According to r²SCAN+rVV10, rhombohedral Cr<sub>2</sub>SiOSe<sub>4</sub> (space group R3m) has a formation energy of -1.13 eV per atom.
At the HSE06+D3 level, monoclinic AuRuF<sub>7</sub> (space group P2<sub>1</sub>/m) shows a formation energy of -1.43 eV per atom.
According to r2SCAN, orthorhombic Pd<sub>2</sub>C (space group Pnnm) has a formation energy of 0.43 eV per atom.
According to r2SCAN, monoclinic SrYSnSb<sub>3</sub> (space group Pm) has a formation energy of -0.83 eV per atom.
According to r2SCAN, tetragonal Fr<sub>2</sub>HgO<sub>2</sub> (space group I4/mmm) has a formation energy of -1.08 eV per atom.
According to r²SCAN+rVV10, trigonal LaF (space group P321) has a formation energy of -3.00 eV per atom.
At the r²SCAN+rVV10 level, orthorhombic NiMnS<sub>2</sub> (space group Pmma) shows a formation energy of -0.78 eV per atom.
According to r²SCAN+U, orthorhombic Sr<sub>2</sub>ZnCoO<sub>4</sub> (space group Cmc2<sub>1</sub>) has a formation energy of -2.18 eV per atom.
At the r2SCAN level, orthorhombic SrMg<sub>2</sub>O<sub>3</sub> (space group Pmmn) shows a formation energy of -2.88 eV per atom.
At the HSE06 level, rhombohedral Na<sub>2</sub>BaTc<sub>2</sub>O<sub>3</sub>(PO<sub>4</sub>)<sub>2</sub> (space group R32) shows a formation energy of -2.21 eV per atom.
According to r2SCAN, RuRhAl2 (space group P4/mmm) has a formation energy of -0.98 eV per atom.
At the r²SCAN+rVV10 level, triclinic ScCrTaO<sub>7</sub> (space group P-1) shows a formation energy of -2.78 eV per atom.
According to r²SCAN+rVV10, CsCl-type MnRh has a formation energy of -0.42 eV per atom.
At the r²SCAN+rVV10 level, triclinic Y<sub>2</sub>BiO<sub>5</sub> (space group P-1) shows a formation energy of -2.92 eV per atom.
At the r²SCAN+rVV10 level, monoclinic Rh<sub>3</sub>SbTe<sub>5</sub> (space group Cm) shows a formation energy of -0.46 eV per atom.
According to r2SCAN, orthorhombic Zn<sub>3</sub>ScN<sub>3</sub> (space group Pnma) has a formation energy of -0.54 eV per atom.
According to r2SCAN, Cu2ZrGeO6 (space group C2/m) has a formation energy of -1.93 eV per atom.
At the r²SCAN+rVV10 level, Tl4SnS3 (space group P21/c) shows a formation energy of -0.43 eV per atom.
At the r2SCAN level, cubic Cu<sub>3</sub>MoO<sub>6</sub> (space group Pa-3) shows a formation energy of -1.27 eV per atom.
According to r²SCAN+rVV10, monoclinic Au<sub>4</sub>MoTe<sub>4</sub> (space group P2<sub>1</sub>) has a formation energy of -0.06 eV per atom.
According to r²SCAN+rVV10, triclinic Cu<sub>2</sub>Ge<sub>2</sub>MoTe<sub>5</sub> (space group P1) (nonmagnetic calculation) has a formation energy of -0.12 eV per atom.
At the r²SCAN+rVV10 level, monoclinic Bi<sub>3</sub>InTe<sub>6</sub> (space group P2/m) shows a formation energy of -0.30 eV per atom.
At the r2SCAN level, tetragonal BeP<sub>2</sub>O<sub>6</sub> (space group I-42d) shows a formation energy of -2.50 eV per atom.
According to r²SCAN+rVV10, Cu2Be2GeO5 (space group P21/m) has a formation energy of -1.88 eV per atom.
At the r²SCAN+U+rVV10 level, cubic N<sub>2</sub>O<sub>4</sub> (space group Im-3) shows a formation energy of -0.27 eV per atom.
At the r²SCAN+U+rVV10 level, monoclinic FeWBr<sub>3</sub>Cl<sub>3</sub> (space group Cc) shows a formation energy of -0.88 eV per atom.
At the r²SCAN+rVV10 level, hexagonal CaAuAs (space group P6<sub>3</sub>/mmc) shows a formation energy of -0.98 eV per atom.
According to r2SCAN, tetragonal TaGa<sub>2</sub>Ge<sub>2</sub> (space group P4mm) has a formation energy of 0.06 eV per atom.
According to r2SCAN, orthorhombic ZrNiCu<sub>2</sub> (space group Pmc2<sub>1</sub>) has a formation energy of -0.23 eV per atom.
According to r2SCAN, cubic Cu<sub>2</sub>IrO<sub>4</sub> (space group Fd-3m) has a formation energy of -0.45 eV per atom.
At the r2SCAN level, Ta2MoN5 (space group C2) shows a formation energy of -0.87 eV per atom.
At the r²SCAN+U level, monoclinic Ni<sub>3</sub>VO<sub>5</sub> (space group P2<sub>1</sub>/m) shows a formation energy of -1.64 eV per atom.